DFT results

CaIn2GeO6 (R-3)
functional: PBEsol
conduction-band effective mass: 0.32 m₀

Cs2KHS2O8 (C2/m), in the unit cell of Cs2KHSe2O8
functional: r²SCAN+D3(BJ)-ATM
conduction-band effective mass: 0.50 m₀